Simulation summary

Crystal & Case & Functional & Remark & d_min(Hf_molecule–C_inhibitor) [Å] & z(Hf, precursor) − z(top heavy atom, undisturbed layer) [Å] & net Bader charge of the adsorbed molecule [e] \\
\hline
hydroxylated hexagonal La2O3(0001) (10.0 OH/nm²) & HfCl4 adsorbed on a full inhibitor layer of butanethiol (bound by BuSH + OH* → C4H9S* + H2O; 5.8 per nm²), 1.20 nm² cell & r²SCAN+rVV10 & the slab has a lower form; the surface has many forms, and lower ones may exist & 3.71 & 3.0 & 0.00 \\
bare W(110) & HfCl4 adsorbed on a full inhibitor layer of pyridine (bound by pyridine → C5H4N* + ½ H2; 4.7 per nm²), 1.48 nm² cell & r²SCAN+rVV10 & the inhibitors move aside, over an unknown barrier & 2.33 & 0.9 & -0.33 \\